1. Ba2BiSbO6 (C2/m): HSE06@PBE (remark: doubtful: the step to a band edge, which was taken from another method's bands, may not hold here) calculated smallest valence-to-conduction band gap at the same k-point 4.134 eV
2. RuIr<sub>5</sub> (C2/m), under uniaxial strain of -2.4% in the [001] direction: r2SCAN meta-GGA volume 13.9 Å^3/atom
3. Ta<sub>2</sub>WSi<sub>3</sub>C<sub>6</sub> (P3m1): AM05 mean density of states in a window of roughly ±0.4 eV centred on E<sub>F</sub> 0.352 states/eV per atom
4. PdNi (P-6m2), +1.5% (10-10) biaxial strain: AM05 magnetic moment per atom 0.54 μ_B/atom
5. MgCo<sub>7</sub>O<sub>8</sub> (P3m1): SevenNet-0 (machine-learned potential) (remark: not the ground state) elastic constant C<sub>44</sub> 22.63 GPa, ν (Hill average) 0.390, polycrystalline P-wave velocity 5.297 km/s, S-wave velocity of the polycrystalline material 2.252 km/s, Θ<sub>D</sub> (elastic) 328.9 K
6. Pb4SeTe3 (R3m): DFT (PBEsol) density ρ 6.435 g/cm³, mean nearest-neighbour (NN) spacing 2.980 Å, lattice constant a 4.365 Å, c-axis lattice parameter 60.56 Å, avg. NN distance at the Pb site (4 neighbors) 3.100 Å
7. Hg4SSe3 (Pm): Stillinger-Weber (force field) (remark: without LO-TO splitting) highest Γ-point phonon frequency 332 1/cm
8. AlCu (P4/mmm), under uniaxial strain of -1.5% in the [110] direction: DFT (PBEsol) (remark: without LO-TO splitting) highest Γ-point phonon frequency 266 1/cm
9. Pb<sub>4</sub>S<sub>2</sub>SeTe (P2/m), -0.5% (001) biaxial strain: optB88-vdW E(ε) − E(0) 0.332 meV per atom, average in-plane normal stress (+ tensile, − compressive) -0.355 GPa
10. InGaNSb (R3m), +2.4% (0001) biaxial strain: DFT (PBEsol) mean density of states in a window of roughly ±0.2 eV centred on E<sub>F</sub> 0.204 states/eV per atom, average in-plane normal stress (+ tensile, − compressive) 2.951 GPa
11. HfMoS4 (Cm): optB88-vdW mean density of states in a window of roughly ±0.2 eV centred on E<sub>F</sub> 0.559 states/eV per atom
12. CoPt2Ni (P3m1): r2SCAN meta-GGA magnetic moment per atom 0.85 μ_B/atom
13. MnFeNi<sub>2</sub>P<sub>2</sub> (Pmn2<sub>1</sub>), under uniaxial strain of -2% in the [100] direction: DFT (PBE) distance from Mn to its farthest first-shell neighbor 2.373 Å, average Poisson strain 0.800 %
14. ReWMo2S8 (P-6m2): PBE+D3(BJ) density ρ 6.605 g/cm³, mean nearest-neighbour (NN) spacing 2.400 Å, lattice constant a 3.146 Å, c-axis lattice parameter 24.00 Å, avg. NN distance at the Re site (6 neighbors) 2.396 Å
15. PtNiAl<sub>3</sub> (P3m1), under 4 GPa pressure: DFT (PBEsol) mean density of states in a window of roughly ±0.2 eV centred on E<sub>F</sub> 0.206 states/eV per atom
16. Nb<sub>3</sub>W<sub>4</sub> (Cm): DFT (PBE) lattice constant a 18.56 Å, b-axis lattice constant 4.567 Å, c-axis lattice parameter 2.793 Å, density ρ 14.30 g/cm³, mean nearest-neighbour (NN) spacing 2.759 Å, conventional-cell β 95.76 degrees